First-principles data

According to r2SCAN meta-GGA, LiCdGaF6 in No. 163 has a nearest neighbours (Ga–F) of 1.89 Å, a nearest neighbours (Li–F) of 2.00 Å and a nearest neighbours (Cd–F) of 2.24 Å.

According to r2SCAN meta-GGA, ZrVCr in No. 74 has a nearest neighbours (Cr–Cr) of 2.55 Å, a nearest neighbours (V–V) of 2.59 Å and a nearest neighbours (Zr–V) of 3.01 Å.

According to r2SCAN meta-GGA, MnRhCuAu in No. 119 has a nearest neighbours (Mn–Au) of 2.68 Å, a nearest neighbours (Mn–Rh) of 2.68 Å and a nearest neighbours (Rh–Cu) of 2.68 Å.

At the r2SCAN meta-GGA level, Ba2Mg3ZnGe4 in No. 115 shows a nearest neighbours (Mg–Ge) of 2.69 Å, a nearest neighbours (Zn–Ge) of 2.73 Å and a nearest neighbours (Ba–Ge) of 3.51 Å.

At the r2SCAN meta-GGA level, Ti4MnBe3 in No. 123 shows a nearest neighbours (Ti–Mn) of 2.53 Å and a nearest neighbours (Ti–Be) of 2.55 Å.

At the r2SCAN meta-GGA level, CaNi3Sn2 in No. 194 shows a nearest neighbours (Ni–Sn) of 2.48 Å, a nearest neighbours (Ni–Ni) of 2.64 Å and a nearest neighbours (Ca–Sn) of 3.20 Å.

According to r2SCAN meta-GGA, Fr2KAmF6 in No. 225 has a nearest neighbours (Am–F) of 2.27 Å, a nearest neighbours (K–F) of 2.57 Å and a nearest neighbours (Fr–F) of 3.42 Å.

According to r2SCAN meta-GGA, Sr2Ca3Mg4 in No. 164 has a nearest neighbours (Mg–Mg) of 3.15 Å, a nearest neighbours (Sr–Mg) of 3.41 Å and a nearest neighbours (Ca–Mg) of 3.45 Å.

At the r2SCAN+rVV10 level, La3IrS2 in No. 71 shows a nearest neighbours (La–Ir) of 2.85 Å and a nearest neighbours (La–S) of 2.98 Å.

According to r2SCAN+rVV10, Tb7FeI12 in R-3 has a nearest neighbours (Tb–Fe) of 2.61 Å and a nearest neighbours (Tb–I) of 3.03 Å.

At the r2SCAN meta-GGA level, Ba2YbSeO6 in No. 225 shows a nearest neighbours (Se–O) of 1.92 Å, a nearest neighbours (Yb–O) of 2.22 Å and a nearest neighbours (Ba–O) of 2.93 Å.

According to r2SCAN meta-GGA, Ti6CoSb2 in No. 189 has a nearest neighbours (Ti–Co) of 2.42 Å and a nearest neighbours (Ti–Sb) of 2.82 Å.

According to r2SCAN meta-GGA, Ga5Al3 in C2/m has a nearest neighbours (Ga–Al) of 2.82 Å and a nearest neighbours (Ga–Ga) of 2.86 Å.

At the r2SCAN meta-GGA level, CeThN2Te in No. 107 shows a nearest neighbours (Ce–N) of 2.29 Å, a nearest neighbours (Th–N) of 2.34 Å and a nearest neighbours (Th–Te) of 3.56 Å.

At the r2SCAN meta-GGA level, AgSb in No. 2 shows a nearest neighbours (Ag–Ag) of 2.80 Å and a nearest neighbours (Ag–Sb) of 2.85 Å.

According to r2SCAN+U, Cu3CoO6 in No. 65 has a nearest neighbours (Cu–O) of 1.80 Å and a nearest neighbours (Co–O) of 1.96 Å.